Co$_3$Cu$_4$Fe$_3$ (#156), on the lattice of Fe3Co3Pd4 by r²SCAN+rVV10 -> theoretical bandgap 0.00 eV
In$_2$Pd$_3$ (#164) by HSE06 -> theoretical bandgap 0.00 eV
FeIn2SnO6 (R-3), spins alternating (10-10) planes by HISS (remark: doubtful) -> theoretical bandgap 1.29 eV
ordered Rb$_{0.5}$Na$_{2.5}$As (#71), +0.5% biaxial strain in the (010) plane by r2SCAN -> theoretical bandgap 0.21 eV
Ni3InSnS2 (R-3m), -0.75% biaxial strain in the (0001) plane by HISS -> theoretical bandgap 0.00 eV
ClFPb, 2D sheet by GW (G₀W₀@r²SCAN) -> theoretical bandgap 5.87 eV
indium(II) sulfide (#194) by LDA -> theoretical bandgap 0.53 eV [measured: InS (orthorhombic, Pnnm): band gap 2.07 eV (4.2 K)]
AlGaLaZn$_2$ (#44), +0.5% biaxial strain in the (001) plane by PBEsol -> theoretical bandgap 0.00 eV
BaPtO3 (Cmcm), on the lattice of SrPtO3 by SCAN+rVV10 -> theoretical bandgap 1.19 eV
zirconium monosulfide (#129), -1.5% biaxial strain in the (110) plane by r2SCAN -> theoretical bandgap 0.00 eV [measured: unstrained ZrS (NaCl type, Fm-3m): band gap 0 eV (a metal, no gap)]
C$_{11}$H$_{20}$As$_2$O$_3$ (#1) by rVV10 -> theoretical bandgap 2.86 eV
CGaTi$_3$ (#221), +3% biaxial strain in the (001) plane by HSE06 -> theoretical bandgap 0.00 eV
cabriite (CuPd$_2$Sn) by PBEsol -> theoretical bandgap 0.00 eV
HfS$_8$Sn$_2$V (#156), +1% biaxial strain in the (0001) plane by HSE06+D3(BJ) (remark: doubtful) -> theoretical bandgap 0.43 eV
VMo2S4Te2 (P3m1) by HSE06+D3(BJ) -> theoretical bandgap 0.00 eV
C$_4$OSn$_5$ (#71), +3% biaxial strain in the (001) plane, other dimensions held by HSE06 -> theoretical bandgap 0.00 eV